Computed values

Task: estimate the r²SCAN ΔSCF on r²SCAN+rVV10 geometries result for a C atom (bonded to H, 2 C and Hf; one of 10 alike) of intact adsorbed HfCp2Me2 on dried a-SiO2 with strained, exposed Si atoms and 1.4 free OH groups per nm² (0.69 nm⁻² coverage) (remark: its lab check passed, but had no case like this; one small patch, and a learned potential made the glass; the surface is metastable, as it has a lower form; partly dissociated, with a bond stretched by over 18%; at best metastable, as a reacted form is lower).
Answer: core-level C 1s binding energy (from the vacuum level of the adsorbate-free surface, calibrated to one measured line) 291.45 eV